| compound | symmetry | method | DOS within ~0.4 eV of EF [states/eV per atom] |
|---|---|---|---|
| AlB7P8 | Imm2 | GFN1-xTB (tight binding) | 0.100 |